At the r2SCAN+rVV10 level, Fm-3m TbN(100) on Pnma GeS(001) shows a separation work of 1.17 J/m2, a shortest film–substrate distance of 1.89 Å and an interfacial dipole shift of -1.65 eV.